Simulation summary

| formula | space group | case | theory | remark | result |
|---|---|---|---|---|---|
| Sn2ZrF8 | C2/m | - | r2SCAN+rVV10 | - | computed band gap 4.2 eV |
| (100)-oriented V$_{5}$Cr surface | Cmmm | 10.4 Å film | LDA | - | work function 5.0 eV |
| (010)-oriented Ti$_{3}$Mo$_{2}$Pt surface | Cmmm | 6.6 Å film | r2SCAN+SOC | - | work function 4.4 eV |
| (001)-oriented LaPd$_{4}$Ge$_{2}$ surface | P4$_{2}$/mnm | 7.9 Å film | r2SCAN | - | density of states within about 0.2 eV of the Fermi level 0.747 states/eV per atom |
| Sr2PdGa3 | P-6m2 | (11-20) surface, 4.3 Å film | r2SCAN | - | work function 3.2 eV |
| Hf$_{2}$AgZn$_{2}$ | P4/mbm | neutral Hf vacancy, 30-atom cell, from the pure elements | PET-OMAD-S (machine-learned potential) | - | formation energy 2.6 eV |
| ordered In$_{0.75}$Al$_{0.25}$N | Pm | Al-site Hg (site 1 of 2), 1 in 4 | r2SCAN+rVV10 | - | computed widest gap near the Fermi level 0.208 eV; computed gap between filled and empty levels 0.000 eV |
| ScTiP | P4/nmm | neutral interstitial N atom, 48-atom cell, from the pure elements | PBEsol | - | formation energy -1.9 eV |
| Al2PAs | P-6m2 | (11-20) surface, 7.3 Å film | r2SCAN | - | work function 5.8 eV |
| K$_{2}$H$_{2}$SSe | P$\bar{1}$ | - | PBEsol | - | electron effective mass 0.36 m_e |
| LuOBr | - | Br-site Te in a sheet, 12.5% Te | optPBE-vdW | doubtful: the moment doesn't fit the electron count, so bands are partly filled on this k-mesh | net spin moment of the cell 0.778 μB; largest spin moment on one atom 0.320 μB |
| V$_{4}$ZnGeC$_{2}$ | P$\bar{6}$m2 | - | PET-OMAD-S (machine-learned potential) | - | lowest optical phonon at the zone centre (negative if imaginary) 98.84 cm⁻¹ |
| Cu2HgGeSSe3 | Cm | (010) surface, 12.1 Å film | HSE06 | - | ionization potential 6.0 eV |
| CeCuAl | P$\bar{6}$2m | - | r2SCAN | doubtful | volume 20 Å³/atom |
| ordered InP$_{0.75}$As$_{0.25}$ | Pmm2 | As-site Se, 1 in 4 | HSE06 | - | substitution energy 0.5 eV |
| (001)-oriented SnGe$_{2}$ surface | Cmcm | 13.7 Å film, hydrogen-capped | LDA | - | density of states within about 0.2 eV of the Fermi level 0.056 states/eV per atom |
| ordered Cd$_{0.25}$Zn$_{0.75}$S$_{0.25}$Te$_{0.75}$ | Pm | Te-site Br (site 3 of 6), 1 in 12 | PET-OMat-S (machine-learned potential) | - | substitution energy -0.1 eV |
| Zr$_{2}$Rh$_{3}$Ni$_{3}$ | Pmmm | - | r2SCAN | - | density of states within about 0.4 eV of the Fermi level 0.644 states/eV per atom; spin polarisation near the Fermi level -28.26 %; largest spin moment on one atom 0.476 μB |
| LaRhGa$_{4}$SiGe | P4mm | - | HISS | - | transverse speed of sound in a polycrystal 2.346 km/s; elastic Debye temperature 296.9 K |
| (010)-oriented Cu$_{2}$HgSiSSe$_{3}$ surface | Cm | 4.0 Å film | LDA | - | electron affinity 4.4 eV |
| NbMo3 | P4/mmm | - | MS-B86bl | - | density of states within about 0.4 eV of the Fermi level 0.526 states/eV per atom |
| Au$_{16}$Al$_{7}$Ge | Cmmm | middle pair | HSE06 | - | density of states within about 0.4 eV of the Fermi level 0.210 states/eV per atom |
| (100)-oriented Hf$_{2}$CrSi$_{2}$ surface | P4/mbm | 12.8 Å film | HSE06 | - | magnetic moment 0.6 μB/atom |
| ordered Hg$_{0.25}$Zn$_{0.75}$S | R3m | neutral Hg vacancy (site 2 of 2), 48-atom cell, from the pure elements | SCAN+rVV10 | doubtful: it includes the strain energy of another functional's geometry | formation energy 1.9 eV |
| ZrRuIrAl | F$\bar{4}$3m | neutral Zr antisite on the Ru site, 32-atom cell | PBEsol | doubtful: the moment doesn't fit the electron count, so bands are partly filled on this k-mesh | computed gap between filled and empty levels 0.000 eV |
| Rb2AuCl | R-3m | (10-10) surface, 6.8 Å film | r2SCAN | - | computed smallest direct gap 1.532 eV |
| MgCN$_{2}$ | R$\bar{3}$m | Mg-site Cd, 1 in 8 | GAM | - | substitution energy 2.4 eV |
| Zr$_{2}$PtGe | P2$_{1}$/m | - | r2SCAN | - | volume 19 Å³/atom |
| (10$\bar{1}$1)-oriented Ti$_{2}$Pd$_{2}$Sn surface | R$\bar{3}$m | 7.4 Å film | r2SCAN | - | mean distance to the nearest neighbour 2.580 Å; distance between the film's outermost nuclei 6.386 Å; shortest distance between two atoms 2.394 Å |
| ZrTaNb2 | P4/mmm | neutral Zr vacancy, 32-atom cell, from the pure elements | rev-vdW-DF2 | doubtful: it includes the strain energy of another functional's geometry | formation energy 2.7 eV |
| Ta$_{3}$Fe$_{7}$CoSn | R3m | - | PET-OMat-S (machine-learned potential) | - | volume 13 Å³/atom |
| CoPdSi | P4/nmm | Si-site Ga, 1 in 8 | HSE06 | doubtful: it includes the strain energy of another functional's geometry | substitution energy -2.3 eV |